{"formula": "amorphous Ga2O3", "case": "Ga atom (bonded to 4 O; 3.55 Å from the defect) at an O vacancy holding two H (charge +2; as one H on metal and a hydroxyl; the missing O was bonded to 3 Ga; nearest metals Ga at 1.7 Å, Ga at 2.1 Å, Ga at 2.9 Å, Ga at 3.3 Å and Ga at 3.4 Å)", "xc": "r²SCAN", "remark": "not checked against measurements; a learned potential made the glass; without the cell's charged background, about 0.2 eV higher per unit of positive charge; with the core hole its sign may differ", "ΔEB(Ga 1s, initial state) with respect to the pristine-film Ga average [eV]": 0.47, "ΔEB(Ga 1s, initial state) with respect to the same site in the defect-free cell [eV]": 0.06}
{"formula": "amorphous InGaZnO4 of low density (4.75 g/cm³)", "case": "O atom (bonded to 1 Ga and 2 Zn; 3.96 Å from the defect) at an O vacancy with one H 4.1 Å away (charge +1; as H on metal; the missing O was bonded to 2 Ga and 1 Zn; the metals nearest to the vacant site are Zn at 2.0 Å, Ga at 2.5 Å, Ga at 3.3 Å, In at 3.6 Å and In at 3.7 Å)", "xc": "r²SCAN", "remark": "not checked against measurements; a learned potential made the glass; includes a lasting rearrangement of the glass; without the cell's charged background, about 0.2 eV higher per unit of positive charge; with the core hole its sign may differ", "ΔEB(O 1s, initial state) with respect to the pristine-film O average [eV]": 0.08, "ΔEB(O 1s, initial state) with respect to the same site in the defect-free cell [eV]": -0.14}
{"formula": "the transition state of the gas-phase protolysis Ni(CH2CHCH2)Cp + (CH3)3CNH2 → Ni((CH3)3CNH)Cp + CH3CHCH2", "case": "singlet path", "xc": "ωB97X-D3(BJ)", "r(Ni–C) for the bond being broken [Å]": 2.08, "Mayer bond index of the breaking Ni···C bond": 0.93, "r(H–N) for the bond being broken [Å]": 1.41, "Mayer bond index of the breaking H···N bond": 0.31, "d(Ni–N) of the forming bond [Å]": 1.89, "Mayer bond index for the forming Ni-N bond": 0.70}
{"formula": "reaction Ir(C2H4)2(Cp)* + O* → Ir(cyclo[CCHCHCHCH])(C2H4)2* + OH* on Ir(211)", "xc": "RPBE//rev-vdW-DF2", "remark": "an adsorbate's ring lies on the surface, and has nearly left its metal; the barrier may be too low, as DFT didn't follow the whole path; the barrier may be far too high, as the path may not begin at the reactant's lowest pose", "ΔE‡ from the separately adsorbed reactants [eV]": 2.04}